Simulation summary

We ran PBEsol on Si: the Si(001) surface with 1 Br, 1 Cl, 1 Si and 1 H added, structure 8ba0b3 and found that its energy from the start is 0.30 eV.